| crystal | system | functional | remark | gain in integrated IR intensity per cell, taken as that of one line of matching height [km/mol] |
|---|---|---|---|---|
| (0001)-oriented β-Si<sub>3</sub>N<sub>4</sub> with 6.0 NH<sub>2</sub> and 6.0 NH surface species per nm² | gain peak (mostly the scissor of NH2 bonded to Si; the higher in wavenumber of 2 such) in the infrared difference spectrum (after less before, reacting groups only, field normal to the surface, 20 cm-1 line width) of the step N-MoF5* + NH3 → N-MoF4(NH2)* + HF (earlier: MoF6 binds at N-H and loses F as HF; one surface proton had also moved), cell covering 1.5 square nanometres | r²SCAN+rVV10 | not checked against measurements; the product may have lower forms | 19 |
| Si(001)-(2×1) surface covered with adsorbed hydrogen | gain peak (mostly the Si-H stretch of SiH bonded to Ge and two Si) in the infrared difference spectrum (after less before, reacting groups only, field normal to the surface, 20 cm-1 line width) of the step H* + H* → H2(g) (with one atom from each of two neighbouring top atoms that aren't dimerised (SiH-H and GeH-H); each site atom also has an outer H), cell covering 2.4 square nanometres | r²SCAN+rVV10 | not checked against measurements; this method's intensities are noisy on Si and Ge, and weak ones by twofold or more; the product may have lower forms | 14 |
| a-SiO<sub>2</sub> with 4.1 surface OH sites per nm² | gain peak (mostly the O-H stretch of hydrogen-bonded OH bonded to Si; the lower in wavenumber of 2 such) in the infrared difference spectrum (after less before, reacting groups only, field normal to the surface, 20 cm-1 line width) of the step O-H* + SiMe3(NMe2) → O-SiMe2(NMe2)* + CH4, cell covering 1.5 square nanometres | r²SCAN+rVV10 | not checked against measurements; one small patch, and a learned potential made the glass; noisy force constants; the product may have lower forms | 280 |
| AlN(10-10) passivated with one NH<sub>2</sub> group on every outermost Al and one H atom on every outermost N | gain peak (mostly the symmetric N-H stretch of weakly hydrogen-bonded NH2 bonded to Al) in the infrared difference spectrum (after less before, reacting groups only, field normal to the surface, 20 cm-1 line width) of the step N-H* + HfCl4 → N-HfCl3* + HCl, cell covering 0.9 square nanometres | r²SCAN+rVV10 | not checked against measurements; noisy force constants; the product may have lower forms | 11 |
| bare α-Al2O3(0001) | gain peak (mostly the rock of CH3 bonded to N; the lower in wavenumber of 2 such) in the infrared difference spectrum (after less before, reacting groups only, field normal to the surface, 20 cm-1 line width) of the step SiMe3(NMe2) → SiMe3* + NMe2*, 1.4 nm² cell | r²SCAN+rVV10 | not checked against measurements; the product may have lower forms | 4.0 |
| hydroxylated m-HfO<sub>2</sub>(-111) with 2.3 terminal and 2.3 bridging OH groups per nm² | gain peak (mostly the O-H stretch of weakly hydrogen-bonded OH bonded to Hf) in the infrared difference spectrum (after less before, reacting groups only, field normal to the surface, 20 cm-1 line width) of the step Mo(CO)6 → Mo(CO)5* + CO, cell covering 1.3 square nanometres | r²SCAN+rVV10 | not checked against measurements; the product may have lower forms | 6.4 |
| (110)-oriented germanium with hydrogen surface termination outside the reaction site | gain peak (mostly the Ge-H stretch of GeH bonded to three Ge) in the infrared difference spectrum (after less before, reacting groups only, field normal to the surface, 20 cm-1 line width) of the step SiH3* → SiH* + H2(g) (at two bonded surface atoms (Ge-SiH3 and Ge-H)), cell covering 1.4 square nanometres | r²SCAN+rVV10 | not checked against measurements; this method's intensities are noisy on Si and Ge, and weak ones by twofold or more; the product may have lower forms | 11 |
| hydroxylated bixbyite In2O3(111), with 3.4 bridging OH per nm² | gain peak (mostly the symmetric C-H stretch of CH3 bonded to Si; the higher in wavenumber of 2 such) in the infrared difference spectrum (after less before, reacting groups only, field normal to the surface, 20 cm-1 line width) of the step O-H* + SiMe3(NMe2) → O-SiMe3* + HNMe2, 1.8 nm² cell | r²SCAN+rVV10 | not checked against measurements; noisy force constants; the product may have lower forms | 1.5 |